compound & system & functional & remark & molecular adsorption energy (negative if bound) [eV] \\
\hline
bare (110) face of tungsten & MoF6 adsorbed on a full inhibitor layer of acetylacetone (enol) (bound by Hacac → C5H7O2* + ½ H2; 2.7 per nm²), less one molecule per cell,, 1.48 nm² cell & rev-vdW-DF2//r2SCAN+rVV10 & not checked against measurements & -3.18 \\
amorphous SiO$_{2}$ with 4.1 OH/nm² & (cyclopentadienyl)tris(dimethylamido)zirconium adsorbed, 1.45 nm² cell & rev-vdW-DF2//r2SCAN+rVV10 & not checked against measurements; one patch of a glass that a learned potential made; the slab has a lower form & -1.22 \\
amorphous HfO$_{2}$ with 6.7 OH/nm² & bis(2,4-dimethylpentadienyl)ruthenium adsorbed, 1.19 nm² cell & ωB97M-V//r2SCAN+rVV10 & not checked against measurements; one patch of a glass that a learned potential made & -1.64 \\
bare (111) face of copper & butylamine adsorbed, 0.88 nm² cell & rev-vdW-DF2//r2SCAN+rVV10 & this method missed its lab check on desorption & -1.00 \\
bare Ru(0001) & bis(2,4-dimethylpentadienyl)ruthenium adsorbed on a full inhibitor layer of butanethiol (bound by BuSH → C4H9S* + ½ H2; 5.7 per nm²), 1.57 nm² cell & optB88-vdW//r2SCAN+rVV10 & not checked against measurements & -0.73 \\
amorphous Al2O3 with 7.2 OH per nm² & aniline adsorbed, 1.11 nm² cell & HSE06-D3(BJ)//r2SCAN+rVV10 & not checked against measurements; one patch of a glass that a learned potential made; the slab has a lower form & -1.51 \\
NH$_{2}$/NH-terminated a-Si$_{3}$N$_{4}$ (4.3 and 4.3 groups/nm², respectively) following N–H* + MoOF$_{4}$(g) → N–MoOF$_{3}$* + HF(g) & H2 adsorbed, 1.16 nm² cell & HSE06-D3(BJ)//r2SCAN+rVV10 & not checked against measurements; one patch of a glass that a learned potential made; the slab has a lower form & -0.11 \\
bare (110) face of molybdenum & Mo(CO)6 adsorbed on a full inhibitor layer of CF3COOH (bound by CF3COOH → C2OF3* + O* + ½ H2; 3.9 per nm²), 1.54 nm² cell & rev-vdW-DF2//r2SCAN+rVV10 & not checked against measurements & -0.47 \\
amorphous MoO$_{3}$ with an OH density of 4.1 nm⁻², as a model of native Mo oxide & MoO2Cl2 adsorbed on a full inhibitor layer of butanethiol (bound by BuSH + OH* → C4H9S* + H2O; 4.1 per nm²), 1.46 nm² cell & r2SCAN+rVV10 & not checked against measurements; one patch of a glass that a learned potential made & -0.61 \\
bare (100) face of TiN & dicarbonyl(methylcyclopentadienyl)(nitrosyl)molybdenum adsorbed on a full inhibitor layer of bis(dimethylamino)dimethylsilane (bound by SiMe2(NMe2)2 → SiC4H12N* + C2H6N*; 1.1 per nm²), less one molecule per cell,, 1.78 nm² cell & rev-vdW-DF2//r2SCAN+rVV10 & not checked against measurements; its electronic state is in doubt & -2.40 \\
amorphous TiO$_{2}$ with 4.1 OH/nm² & tricarbonyl(trimethylenemethane)ruthenium adsorbed on a full inhibitor layer of butylphosphonic acid (bound by BuPO3H2 + OH* → PC4H10O3* + H2O; 3.4 per nm²), 1.46 nm² cell & ωB97M-V//r2SCAN+rVV10 & not checked against measurements; one patch of a glass that a learned potential made & -0.79 \\
amorphous WO3 with 4.1 OH per nm² (a model of tungsten's native oxide) & MoCl5 adsorbed on a full inhibitor layer of butylphosphonic acid (bound by BuPO3H2 + OH* → PC4H10O3* + H2O; 1.4 per nm²), less one molecule per cell,, 1.46 nm² cell & r2SCAN+rVV10 & not checked against measurements; one patch of a glass that a learned potential made & -1.02 \\
amorphous Ta$_{2}$O$_{5}$ with 4.7 OH/nm² & aniline adsorbed, 1.27 nm² cell & r2SCAN+rVV10 & not checked against measurements; one patch of a glass that a learned potential made; the slab has a lower form & -1.49 \\